crystal & symmetry & system & functional & remark & result \\
\hline
hexagonal 2H-WS2 (P63/mmc) with W sites 4.17% occupied by Mn (7.7×10²⁰ dopants/cm³) & - & bulk layered crystal, periodic array of neutral dopants, at the undoped r2SCAN+rVV10 lattice, site symmetry mm2 & r²SCAN+rVV10 & not checked against measurements; another form is close in energy, and other methods may prefer it & ⟨Δa/a⟩ expected on full cell relaxation -0.083 %; lattice strain Δc/c₀ at zero stress -0.193 %; eigenstrain perpendicular to the c axis -0.027 %; linear lattice strain per unit dopant concentration -1.08 Å3; calculated bandgap shift caused solely by the dopants' lattice strain -0.010 eV \\
unmodified GaN (10-10) surface & - & ordered monolayer of the phosphonic acid C11H25O3P (R-PO(OH)2 → RPO3H* + H*, R = undecyl, H* on a surface anion), molecular coverage 4.06 nm⁻², 2 per periodic cell & r²SCAN+rVV10 on rev-vdW-DF2 geometries & this kind of calculation missed its lab check; such changes were mostly too negative; protons moved, so the layer isn't quite the equation's product & work function shift relative to the uncoated surface, from the vacuum potential step in the absence of band bending 0.61 eV \\
A-La2O3 & - & lanthanum-site zinc (Zn_La), charge +1, spin 1, about Cs symmetry, nucleus: La with 7 O at 2.34 to 2.80 Å, 2.76 Å from the atom with the most spin, mean of 2 alike & HSE06 & a lower, rearranged state exists & spin-up minus spin-down electron count in the atom's Voronoi cell -0.004 electrons; d-orbital spin population in the atom's PAW sphere -0.003 electrons \\
a-In-Ga-O (cation ratio In:Ga = 1:2) & - & O atom (bonded to 2 In and 2 Ga; to 1 In and 2 Ga without the defect; 3.80 Å from the defect) at interstitial H (charge -1; as a hydroxyl; nearest metals Ga at 2.5 Å, Ga at 2.6 Å, In at 2.6 Å, Ga at 2.8 Å and In at 2.8 Å) & LAK on r²SCAN geometries & such values missed their lab check; a learned potential made the glass; metals trap two of the electrons, and in HSE06 such forms are almost never as stable as charge +1; includes a lasting rearrangement of the glass & ¹⁷O quadrupole coupling constant (C_Q) -2.52 MHz \\
gaseous SiMe3(NMe2) & - & name: (dimethylamino)trimethylsilane (DMATMS) & G0W0@ωB97X-D3(BJ)//ωB97X-D3(BJ) & - & BE of occupied level 1 (levels counted from the highest, degeneracies grouped) 8.4 eV; BE of occupied level 2 (levels counted from the highest, degeneracies grouped) 10.9 eV; BE of occupied level 3 (levels counted from the highest, degeneracies grouped) 11.8 eV; BE of occupied level 4 (levels counted from the highest, degeneracies grouped) 12.9 eV; BE of occupied level 5 (levels counted from the highest, degeneracies grouped) 13.7 eV; BE of occupied level 6 (levels counted from the highest, degeneracies grouped) 14.1 eV \\
ZrSiO4 & I41/amd & Ag on Si's site & DD-RSH-CAM & not converged with the cell's size; less sure for a partly filled d or f shell; the carriers may be the host's own; a charge may not be stable & (3+/2+) level relative to the valence band maximum 1.10 eV; (3+/2+) level's depth below the conduction band minimum 6.90 eV \\
the reaction Ir(cyclo[CCH2CH2CHCHCH2CH2CH])* → Ir* + cyclo[CCH2CH2CHCHCH2CH2CH]* on Ir(211) precovered with 3.7 O per nm² & - & 1.09 nm² cell & optB88-vdW//rev-vdW-DF2 & the same calculation in rev-vdW-DF2 missed its lab check on clean surfaces' barriers; no saddle, and the path may rise further & energy of the highest point on the proposed path relative to the adsorbed reactant 2.67 eV; highest energy on the proposed pathway, referenced to products adsorbed on separate slabs 1.59 eV \\
outward diffusion of N at the Co/Si-terminated CoSi(100) surface & - & the most weakly bound atom of an adsorbed layer of 5.1 N atoms/nm² (4 per cell), with the others left on the surface, from its most stable site 2.15 to 4.3 Å deep to that up to 2.15 Å deep & RPBE on rescaled rev-vdW-DF2 geometries & not checked against measurements; the saddle leads to a state with another adatom moved; not the effective barrier, as the route passes a lower minimum that would trap the atom & energy of the saddle point relative to the starting site, without zero-point energy 0.87 eV \\